- bixbyite In2O3, Zn_In-Zn_In complex, charge -1, spin 1/2, on the In site with 6 O at a mean 2.18 Å and the In site with 6 O at a mean 2.19 Å, about C1 symmetry, nucleus: Zn with 6 O at 2.07 to 2.25 Å, part of the defect, 2.07 Å from the atom with the most spin: DFT-HSE06 (remark: this charge is never the stable one; the isotropic part lacks core polarization) ⁶⁷Zn principal hyperfine coupling constant (smallest in magnitude) -21.9 MHz, ⁶⁷Zn HFC tensor eigenvalue of intermediate magnitude -25.6 MHz, ⁶⁷Zn A-tensor principal value (largest by magnitude) -28.2 MHz